monoclinic ordered BeZn₀.₅Cd₀.₅O₂ (No. 6), -1.5% [100] uniaxial strain by DFT-PBEsol -> longest distance from Be to its first shell of neighbours 1.753 Å, mean transverse strain 0.391 %